Sn2GeTe5Se, nanosheet
functional: PET-MAD-S 1.6 (machine-learned potential)
alloy formation energy referenced to the corresponding Sn2GeSe6 and Sn2GeTe6 sheets: 17.80 meV/atom